{"compound": "initially bare monoclinic ZrO2(-111), after adsorbing 1.5 HCl per nm²", "system": "1.33 nm² cell", "method": "r2SCAN+rVV10", "remark": "from a provisional projection", "mean ICOHP of the intact O–Zr back bonds before modification, for surface O bonded to 1 H of the added atoms [eV]": -6.47, "mean ICOHP of remaining oxygen–zirconium back bonds after the modification at surface O attached to 1 added H [eV]": -3.85}